First-principles data

Crystal, Space group, Case, Theory, Remark, Result
CsLuTe2, P63/mmc, "(11-20) surface, 6.6 Å film", hybrid DFT (HSE06), -, average nearest-neighbor distance ⟨dNN⟩ 3.134 Å; slab thickness between the outermost nuclei 5.781 Å; closest atom–atom distance 2.864 Å
Bi5SbTe9, Cm, -, r²SCAN+D3(BJ), -, length of lattice vector a 22.74 Å; unit-cell edge length b 4.367 Å; c-axis length 10.81 Å; ρ 7.367 g/cm³; average nearest-neighbor distance ⟨dNN⟩ 3.074 Å; β angle of the conventional unit cell 103.6 °
(11-20)-oriented MgScAu2Si2 surface, P-6m2, thickness t = 8.4 Å, DFT (r2SCAN), -, density of states N(E) averaged over approximately EF ± 0.2 eV 0.381 states/eV per atom
MgPb3Se2Te2, R3m, "neutral Te-on-Pb antisite (site 2 of 3), 32-atom supercell, referenced to the pure elements", DFT-PBEsol, -, formation energy E_f 1.86 eV
MgLaAu4Zn2, R-3m, -, OFR2, -, density of states N(E) averaged over approximately EF ± 0.2 eV 0.422 states/eV per atom
ordered HfS0.2Se1.8, P1, "I at the Se position (site 7 of 9), site fraction 1/18", HSE06+D3(BJ), -, computed largest spacing between adjacent energy levels near the Fermi level 1.150 eV; computed energy separation between the highest filled and lowest empty states 0.000 eV
(1 1 0)-oriented Y3Ag2Al surface, P4/mmm, thickness t = 5.0 Å, DFT (r2SCAN), -, average nearest-neighbor distance ⟨dNN⟩ 2.968 Å; slab thickness between the outermost nuclei 2.762 Å; closest atom–atom distance 2.934 Å
La2Rh3Ge, P63/mmc, "neutral Rh vacancy, 36-atom cell, from the pure elements", DFT-PBEsol, -, formation energy E_f 1.97 eV
zinc-blende CdS, F-43m, "Ir substituting for Cd, 1 in 16", r²SCAN-L, -, M_tot per cell 3 μB; highest spin moment of any atom 1.788 μB
zirconium monosulfide (ZrS), P4/nmm, "Sc at the Zr position, site fraction 1/16", DFT (r2SCAN), -, "length of lattice vector a 3.603 Å; c-axis length 5.542 Å; doped-site bond distance d_avg, averaged over the 6 nearest neighbours 2.639 Å; ΔV_atom/V_atom -0.005 %"
K2LiGaF6, Fm-3m, -, hybrid DFT (HSE06), -, computed largest spacing between adjacent energy levels near the Fermi level 8.882 eV; computed energy separation between the highest filled and lowest empty states 8.882 eV
(11-20)-oriented FePtPdNi surface, R3m, thickness t = 5.3 Å, DFT (r2SCAN), -, net magnetic moment μ 1.20 μB per atom
BaGaAl, P4/nmm, "(100) surface, 4.4 Å film", rSCAN, -, E_vac − E_CBM 2.60 eV
Ba2Y2Ge2O, I4/mmm, -, DFT (r2SCAN), -, length of lattice vector a 4.701 Å; c-axis length 17.49 Å; ρ 5.274 g/cm³; average nearest-neighbor distance ⟨dNN⟩ 2.763 Å; closest atom–atom distance 2.351 Å
Sc2GaSn3, -, "(001)-oriented slab, thickness ≈ 8 Å, indices referred to the ordered cell, Ge substituted for the outermost Sn", HISS+SOC, -, electron work function 4.01 eV
Rb2OsO2F4, C2/m, -, SevenNet-0 (machine-learned potential), -, average volume per atom 17.1 Å³/atom
(10-10)-oriented Cu5Al surface, P-62m, thickness t = 15.3 Å, rVV10, -, computed band gap Eg 0.00 eV
La2Pd4AuAl3, P-4m2, "neutral Al-on-La antisite, 40-atom supercell, referenced to the pure elements", DFT-PBEsol, -, formation energy E_f 1.77 eV
ordered GaAs0.8Sb0.2, Cm, "Al at the Ga position (site 2 of 5), site fraction 1/15", AM05, doubtful: it includes the strain energy of another functional's geometry, substitution energy E_sub -0.11 eV
ordered In0.5Ga0.5S0.5Te0.5, -, "neutral Te vacancy defect in a sheet, 36-atom supercell, referenced to the pure elements", hybrid DFT (HSE06), -, formation energy E_f 2.61 eV
(0 0 1)-oriented Au5Ag6Zn surface, Immm, thickness t = 18.1 Å, hybrid DFT (HSE06), -, computed band gap Eg 0.00 eV
CdSb2Se4, C2/m, "Bi at the Sb position, site fraction 1/12", DFT (LDA), -, computed largest spacing between adjacent energy levels near the Fermi level 0.378 eV; computed energy separation between the highest filled and lowest empty states 0.378 eV
Pt4CoNi3Ga4, P-1, -, PET-OMat-S (machine-learned potential), -, transverse elastic wave velocity in the polycrystal 2.111 km/s; θD from the mean sound velocity 295.6 K
Mg2Cd2S3Se, P4/mmm, -, WC, -, computed band gap Eg 0.00 eV
(1 1 0)-oriented MoGaO4 surface, I4_1md, thickness t = 4.6 Å, hybrid DFT (HSE06), -, net magnetic moment μ 0.17 μB per atom
Na6TeSeH2, Fm-3m, -, rVV10, -, average volume per atom 20.0 Å³/atom
LaNbMnGe2, I-4m2, -, hybrid DFT (HSE06), -, computed band gap Eg 0.00 eV
Ti4Ir3, P63/m, -, BEEF-vdW, -, density of states N(E) averaged over approximately EF ± 0.4 eV 0.705 states/eV per atom
(1 0 0)-oriented YRu2GeSi surface, I4mm, thickness t = 6.2 Å, DFT (r2SCAN), -, electron work function 4.39 eV
Hf3RhPd2Al3, -, "(10-10)-oriented slab, ~12 Å thick, indexed on the ordered crystal's axes", DFT-PBEsol, -, length of lattice vector a 3.537 Å; unit-cell edge length b 7.054 Å; average nearest-neighbor distance ⟨dNN⟩ 2.608 Å; thickness t measured between outermost atomic centres 10.56 Å
MnRh6Cd5, Cmmm, -, DFT (r2SCAN), -, average volume per atom 16.1 Å³/atom
LaPtPdAl2, P4/nmm, -, PET-MAD-S 1.6 (machine-learned potential), -, average volume per atom 19.6 Å³/atom